Au5 Cu5 La2 (Pmmm, no. 47)
functional: DFT (r2SCAN)
N(EF) with SOC: 0.48 per eV per atom

Ir1 Y2 Zn1 (Fm-3m, no. 225)
functional: DFT (r2SCAN)
N(EF) with SOC: 0.52 per eV per atom
cohesive energy Ec including the spin-orbit interaction: 4.66 eV atom⁻¹

Ba3IrN3 (P63/m)
functional: DFT (r2SCAN)
N(EF) with SOC: 0.33 per eV per atom

K3 O9 Pd1 Pu2 (P-3m1, no. 164)
functional: DFT (r2SCAN)
N(EF) with SOC: 0.31 per eV per atom

Ge3 Pt1 Sc3 (C2/m, no. 12)
functional: DFT (r2SCAN)
N(EF) with SOC: 0.42 per eV per atom

Pd6Au2In (C2/m)
functional: DFT (r2SCAN)
N(EF) with SOC: 0.60 per eV per atom

Al2 Pt3 Ti1 (P-3m1, no. 164)
functional: DFT (r2SCAN)
N(EF) with SOC: 0.51 per eV per atom
cohesive energy Ec including the spin-orbit interaction: 5.52 eV atom⁻¹

Cr1 Pt2 Ru1 (P4/mmm, no. 123)
functional: DFT (r2SCAN)
N(EF) with SOC: 1.01 per eV per atom
cohesive energy Ec including the spin-orbit interaction: 5.15 eV atom⁻¹

Al1 Au1 Sm1 (Pnma, no. 62)
functional: DFT (r2SCAN)
N(EF) with SOC: 0.59 per eV per atom

Hf1 N2 Ta1 (Pbcm, no. 57)
functional: DFT (r2SCAN)
N(EF) with SOC: 0.28 per eV per atom
cohesive energy Ec including the spin-orbit interaction: 7.31 eV atom⁻¹

B4 Re1 Th1 (Cmmm, no. 65)
functional: DFT (r2SCAN)
N(EF) with SOC: 0.21 per eV per atom

Ir1 Rh1 Zn2 (Fm-3m, no. 225)
functional: DFT (r2SCAN)
N(EF) with SOC: 0.57 per eV per atom
cohesive energy Ec including the spin-orbit interaction: 3.95 eV atom⁻¹

Au2 In1 La1 (Pmmn, no. 59)
functional: DFT (r2SCAN)
N(EF) with SOC: 0.46 per eV per atom

Zr2Co2Au (P4/mbm)
functional: DFT (r2SCAN)
N(EF) with SOC: 0.62 per eV per atom

Nb3 W5 (Im-3m, no. 229)
functional: DFT (r2SCAN)
N(EF) with SOC: 0.42 per eV per atom
cohesive energy Ec including the spin-orbit interaction: 7.17 eV atom⁻¹

RhPd3Sb2 (C2/m)
functional: DFT (r2SCAN)
N(EF) with SOC: 0.60 per eV per atom